tetragonal (P42/nmc) HfO2:Y with Y at a cation-site fraction of 6.25% and compensating V_O at an O-site fraction of 1.56% (clamped to the polar phase's (001) plane at -1% biaxial strain, in its own lowest orientation, one quasi-random Hf30Y2O63 cell) was studied in r²SCAN+rVV10 (remark: not checked against measurements), where its mean optical dielectric constant equals 4.71.